Calculated properties

| Formula | Symmetry | System | Functional | Remark | Magnetization M [μ_B/atom] |
|---|---|---|---|---|---|
| I₅K₂Mn | I4mm, #107 | - | vdW-DF | - | 0.50 |
| In₃O₆Sn₂Ti | C2/m, #12 | - | r2SCAN | - | 0.09 |
| rocksalt neodymium phosphide | - | - | HSE06 | - | 1.55 |
| dicalcium manganate (Ca₂MnO₄) | Pbam, #55 | (010)-oriented surface, 4.6 Å film | r2SCAN+rVV10 | - | 0.43 |
| TiPd2Sn | - | (100) film, about 8 Å thick ({110} on the underlying tetragonal axes), with Rh for the outermost Pd | HISS | - | 0.27 |
| MnFe2PdNi2 | P4/mmm | - | r2SCAN+rVV10 | - | 1.94 |
| UHg2 | P6/mmm | (11-20) surface, 7.6 Å film | PBEsol | - | 1.09 |
| FeGeNb | Pnma, #62 | (010)-oriented surface, 9.5 Å film | PBEsol | - | 0.32 |
| CrS₅SeTa₂ | Cm, #8 | sheet, 1 layer | r2SCAN+D3(BJ) | - | 0.22 |
| Fe₂RuSc₃Si₃ | Amm2, #38 | - | OFR2 | - | 0.07 |
| Co₃La₂Ru | P6₃/mmc, #194 | (101̄0)-oriented surface, 13.3 Å film | r2SCAN | - | 0.78 |
| Cr₂Mn | - | (0001) film, about 12 Å thick ({111} on the underlying cubic axes), with Mo for the outermost Cr | PBEsol | - | 0.18 |
| Ge₃Mn₂PdSc₃ | Amm2, #38 | (010)-oriented surface, 5.6 Å film | PBEsol+SOC | not the ground state | 0.80 |
| Fe2Pd6Cu | Fmmm | - | HSE06 | - | 0.99 |
| AuFe₈ | C2/m, #12 | - | PBEsol | - | 2.22 |
| LaSmN2 | P4/mmm | - | LDA | - | 1.26 |
| Al₆Co₅Cu | Cmmm, #65 | (010)-oriented surface, 6.1 Å film | r2SCAN | - | 0.23 |
| Mn₂Pd₃ | I4/mmm, #139 | - | HSE06 | not the ground state | 1.93 |
| MnNbRuTi | P4mm, #99 | (110)-oriented surface, 6.4 Å film | PBEsol+SOC | - | 0.33 |
| Ba2Cu2CoO2S2 | I4/mmm | - | r2SCAN | doubtful: the cells may be in different spin or electronic states, so their differences needn't come from the stated change | 0.31 |
| AlCo₄Ti₅ | P4/mmm, #123 | (101)-oriented surface, 8.5 Å film | r2SCAN | doubtful | 0.50 |
| B₄Mn₂Mo | Immm, #71 | (100)-oriented surface, 7.5 Å film | r2SCAN | - | 0.69 |
| FeCo2Ni2 | R3m | - | PBEsol | - | 1.37 |
| Co₄FeGe | C2/m, #12 | (110)-oriented surface, 12.6 Å film | HSE06 | - | 1.72 |